With DFT-r2SCAN, we obtain for a freestanding sheet of GaS (gallium(II) sulfide) (lattice fixed to that of GaSe) a mean nearest-neighbour distance of 2.389 Å, a vertical distance between the top and bottom atoms of 4.423 Å and an average distance from the S site to its 3 nearest neighbors of 2.389 Å.
With DFT-PBEsol, we obtain for Br6Cs2GeSn (P4/m) (under biaxial strain of +2.4% in the (100) plane, other dimensions fixed) a mean nearest-neighbour distance of 3.023 Å, a distance from bromine to the closest atom in its first coordination shell of 2.766 Å and a first-shell Br bond distance (max.) of 2.925 Å.
With DFT-PBEsol, we obtain for FeNi (P-6m2) ([1-100], [0001] shear strain component = +1.5%) a mean nearest-neighbour distance of 2.471 Å, a distance from iron to the closest atom in its first coordination shell of 2.471 Å and a first-shell Fe bond distance (max.) of 2.506 Å.
With PBE+D3(BJ), we obtain for ordered WSe1.75S0.25 (Cm) (under biaxial strain of -3% in the (001) plane, other dimensions fixed) a mean nearest-neighbour distance of 2.486 Å, a distance from sulfur to the closest atom in its first coordination shell of 2.398 Å and a first-shell S bond distance (max.) of 2.407 Å.